Simulation summary

Calculations on Si on Hf's site near the interface of amorphous HfO2 on amorphous InGa3Zn2O8 (0.8 Å into the amorphous HfO2 from interface 2, at a site bonded to 6 O) with r2SCAN meta-GGA (remark: one site in one model; shallow levels aren't counted) yield a thermodynamically stable charge state for all Fermi levels in the gap of amorphous InGa3Zn2O8 of 0.00 e. Calculations on extra Zn atom at an interstitial site near the amorphous Al2O3/amorphous InGa3Zn2O8 interface (5.8 Å into the amorphous InGa3Zn2O8 from interface 1, bonded to 3 O at charge +2) with TASK (remark: one site in one model; shallow levels aren't counted) yield a thermodynamically stable charge state for all Fermi levels in the gap of amorphous InGa3Zn2O8 of 2 e.